According to r2SCAN on HSE06 geometries, Na on Al's site in wurtzite AlN (P63mc) (charge +1, spin 3/2, about C3v symmetry, nucleus: Al with 4 N at 1.87 to 1.88 Å, 1.88 Å from the atom with the most spin, mean of 6 alike) has an aluminum-27 nuclear quadrupole coupling eQV_zz/h of 3.25 MHz and an integrated spin magnetization in the atom's Voronoi volume of -0.004 electrons.
According to DD-PBE0 on HSE06 geometries, the complex formed by aluminum-site gallium and an aluminum monovacancy in corundum (alumina) (charge -2, spin 1/2, about C1 symmetry, nucleus: Al with 6 O at 1.83 to 2.00 Å, 2.0 Å from the atom with the most spin) has an aluminum-27 nuclear quadrupole coupling eQV_zz/h of 5.27 MHz and an integrated spin magnetization in the atom's Voronoi volume of -0.006 electrons.